vdW-DF-cx gives AgCuGaInTe$_4$ (No. 82) a volume of 30.9 Å³ per atom. HSE06 predicts that Ca2ICl3 (Cm) has a calculated smallest direct gap of 5.346 eV. r2SCAN-L predicts that SnV$_2$ (No. 139) (at 9 GPa) has a volume of 15.0 Å³ per atom. MACE-MPA-0 (machine-learned potential) gives Ir$_2$Mg$_2$Y (No. 139) a bulk modulus of 97 GPa.